MoNiGa intermetallic (Imma) was studied in optB86b-vdW (remark: doubtful: it includes the strain energy of another functional's geometry), where its formation energy equals -0.24 eV/atom.
Within DFT (LDA), tin carbide (Sn13C) (I-4m2) is found to have a formation energy of 0.29 eV/atom.
Within DFT (LDA), Sc4MoAl3 (I4/mmm) (remark: doubtful: it includes the strain energy of another functional's geometry) is found to have a formation energy of -0.37 eV/atom.
TaNbW8Mo2 (Cm) was studied in DFT-PBEsol (remark: doubtful: it relaxed to a cell whose proportions differ from the given one's by over 8%), where its formation energy equals -0.06 eV/atom.
ordered Hf0.25Zr0.75VN (I4mm) was studied in DFT-PBEsol, where its formation energy equals -1.33 eV/atom.
Ag1 As1 Hg1 O4 (I-4) was studied in DFT-HSE06 (remark: doubtful: two programs disagree under PBEsol), where its formation energy equals -0.76 eV/atom.
Within DFT-HSE06, As4 Ga5 In2 P3 (R3m) is found to have a formation energy of -0.41 eV/atom.
Sr2AgAl intermetallic (P4/mmm) was studied in MS2, where its formation energy equals -0.12 eV/atom.
Within DFT (LDA), Pb4 S3 Se2 Zn1 (I4mm) is found to have a formation energy of -0.51 eV/atom.
zirconium cobalt arsenide (ZrCoAs) (F-43m) was studied in DFT (LDA), where its formation energy equals -1.01 eV/atom.
Within DFT (LDA), potassium titanium hydride (K2TiH6) (P-62m) (remark: doubtful: it includes the strain energy of another functional's geometry) is found to have a formation energy of -0.43 eV/atom.
Within optB88-vdW, C2 Cs2 Mg1 O6 (R-3m) (remark: doubtful: it relaxed to a cell whose proportions differ from the given one's by over 8%) is found to have a formation energy of -2.10 eV/atom.
Ge2 In1 La4 Sn1 Zn4 (Imm2) was studied in DFT-HSE06, where its formation energy equals -0.68 eV/atom.
CaLaZn4 intermetallic (F-43m) was studied in N12, where its formation energy equals -0.26 eV/atom.
Within WC, calcium magnesium nitride (Ca3MgN) (Pm-3m) is found to have a formation energy of -0.48 eV/atom.
Within DFT-r2SCAN, Hg6 S1 Se2 Te3 (Pm) is found to have a formation energy of -0.21 eV/atom.
ordered Hg0.25Mg0.5Zn0.25Se0.25Te0.75 (Amm2) was studied in DFT-r2SCAN, where its formation energy equals -0.75 eV/atom.
Within DFT-PBEsol, yttrium nickel silicide (YNiSi2) (R-3m) is found to have a formation energy of -0.86 eV/atom.
Lu3ScS3O4 (Amm2) was studied in SevenNet-l3i5 (machine-learned potential), where its formation energy equals -2.87 eV/atom.
Within DFT-PBEsol, AlLa2Y (P4/mmm) is found to have a formation energy of -0.07 eV/atom.
Within DFT-HSE06, barium strontium oxide (Ba2SrO3) (Immm) is found to have a formation energy of -2.65 eV/atom.
Cu3 S3 Te1 V1 (R3m) was studied in DFT-r2SCAN, where its formation energy equals -0.63 eV/atom.
Sr2AgGa intermetallic (Fm-3m) was studied in DFT-r2SCAN, where its formation energy equals -0.30 eV/atom.
Within OFR2, ScGa2AlN4 (R-3m) is found to have a formation energy of -0.95 eV/atom.